Computed values

hydroxylated (0001) surface of α-Al2O3 at a bridging OH coverage of 15.3 nm⁻², band of the O-H stretch of hydrogen-bonded OH bonded to two Al (the lower in wavenumber of 2 such; one mode per cell) at the reacting site after the step O-H* + (O)2MoF4* → (O)3MoF3* + HF (earlier: MoF6 binds at O-H and loses F as HF, then the grafted group loses F as HF to another O-H), A_cell = 1.4 nm²
functional: r2SCAN+rVV10
remark: such values missed their lab check in r2SCAN+rVV10; the product may have lower forms; rough for a hydrogen-bonded group
anharmonic wavenumber estimated from a Morse potential: 3340 cm⁻¹